Calculated properties

We ran hybrid DFT (HSE06) on the complex formed by fluorine in an interstitial position and a niobium substitutional on hafnium (F_i–Nb_Hf) in monoclinic HfO2 (P21/c, no. 14) (charge -2, spin 1, about C1 symmetry, nucleus: Hf with 7 O at 2.00 to 2.32 Å, 3.8 Å from the atom with the most spin) (remark: hardly checked against measurements for such a metal; the isotropic part lacks core polarization) and found that its principal ¹⁷⁷Hf hyperfine value (smallest in size) is 4.33 MHz, its principal ¹⁷⁷Hf hyperfine value (middle in size) is 4.83 MHz and its principal ¹⁷⁷Hf hyperfine value (largest in size) is 5.53 MHz.